Calculated properties

Compound & Space group & System & Functional & Remark & Result \\
\hline
Sc2RuIr(110) surface & Fm-3m, No. 225 & d_slab = 6.7 Å & r2SCAN meta-GGA & - & ⟨d_NN⟩ 2.726 angstrom; film thickness measured between the outermost atomic centers 4.546 angstrom; shortest interatomic distance d_min 2.673 angstrom \\
Ti6CuTe2 & - & (10-10) thin film, thickness t ≈ 12 Å (ordered-cell indices), V substitution at the outermost Ti sites & DFT (PBEsol) & - & ⟨d_NN⟩ 2.601 angstrom; thickness between the outermost atoms 10.45 angstrom; nearest-neighbour separation between a substitutional atom and the host film 2.533 angstrom \\
LaRuGe3(100) surface & I4mm, No. 107 & d_slab = 6.6 Å & r2SCAN meta-GGA & - & ⟨d_NN⟩ 2.577 angstrom; film thickness measured between the outermost atomic centers 4.604 angstrom; shortest interatomic distance d_min 2.371 angstrom \\
MgYPd4Sn2(11-20) surface & R-3m, No. 166 & d_slab = 9.2 Å & r2SCAN meta-GGA & - & ⟨d_NN⟩ 2.740 angstrom; film thickness measured between the outermost atomic centers 7.127 angstrom; shortest interatomic distance d_min 2.680 angstrom \\
Ti2GaC MAX phase & P63/mmc & (10-10) surface, 10.5 Å film & r2SCAN meta-GGA & - & ⟨d_NN⟩ 2.240 angstrom; film thickness measured between the outermost atomic centers 9.310 angstrom; shortest interatomic distance d_min 2.030 angstrom \\
NiBiSe & - & (001) thin film, thickness ≈ 9 Å, In substituted for the outermost Bi & DFT (PBEsol) & - & ⟨d_NN⟩ 2.412 angstrom; thickness between the outermost atoms 7.318 angstrom; nearest-neighbour separation between a substitutional atom and the host film 2.531 angstrom \\
Ti5Co(10-10) surface & P63/mmc, No. 194 & d_slab = 14.1 Å & r2SCAN meta-GGA & - & ⟨d_NN⟩ 2.472 angstrom; film thickness measured between the outermost atomic centers 12.83 angstrom; shortest interatomic distance d_min 2.362 angstrom \\
NaSnF2Cl(010) surface & P21/m, No. 11 & d_slab = 9.9 Å & DFT (PBEsol) & - & ⟨d_NN⟩ 2.249 angstrom; film thickness measured between the outermost atomic centers 8.229 angstrom; shortest interatomic distance d_min 2.101 angstrom \\
Au4Al(001) surface & I4/m, No. 87 & d_slab = 9.5 Å & r2SCAN meta-GGA & - & ⟨d_NN⟩ 2.562 angstrom; film thickness measured between the outermost atomic centers 7.480 angstrom; shortest interatomic distance d_min 2.530 angstrom \\
MnCoNiSe3 & P21/m, No. 11 & 2D form, 2 layers thick & r2SCAN+rVV10 & doubtful & ⟨d_NN⟩ 2.369 angstrom; thickness between the outermost atoms 9.480 angstrom; average interlayer spacing 6.087 angstrom \\
WMoS3Te & Pm, No. 6 & 2D form, layer count 1 & HSE06+D3 & - & ⟨d_NN⟩ 2.436 angstrom; thickness between the outermost atoms 3.480 angstrom; lattice constant a 3.224 angstrom; cell parameter along the b axis 5.555 angstrom \\
RhCo(100) surface & I41/amd, No. 141 & d_slab = 7.2 Å & DFT (PBEsol) & - & ⟨d_NN⟩ 2.500 angstrom; film thickness measured between the outermost atomic centers 5.429 angstrom; shortest interatomic distance d_min 2.496 angstrom \\
Pt7Ni2 & - & (11-20) thin film, ~7 Å slab cut parallel to {211} of the cubic parent structure, with Ir occupying the outermost Pt sites & DFT (PBEsol) & - & ⟨d_NN⟩ 2.546 angstrom; thickness between the outermost atoms 5.788 angstrom; nearest-neighbour separation between a substitutional atom and the host film 2.476 angstrom \\
Mn3Co3Si2(11-20) surface & R3m, No. 160 & d_slab = 5.9 Å & r2SCAN meta-GGA & - & ⟨d_NN⟩ 2.376 angstrom; film thickness measured between the outermost atomic centers 4.701 angstrom; shortest interatomic distance d_min 2.325 angstrom \\
Ag4SnSe5 & - & (001) film, about 8 Å thick, with Pb for the outermost Sn & DFT (PBEsol) & - & ⟨d_NN⟩ 2.674 angstrom; thickness between the outermost atoms 5.806 angstrom; nearest-neighbour separation between a substitutional atom and the host film 2.903 angstrom \\
RuNi4(010) surface & Immm, No. 71 & d_slab = 5.3 Å & DFT (PBEsol) & - & ⟨d_NN⟩ 2.439 angstrom; film thickness measured between the outermost atomic centers 3.575 angstrom; shortest interatomic distance d_min 2.430 angstrom \\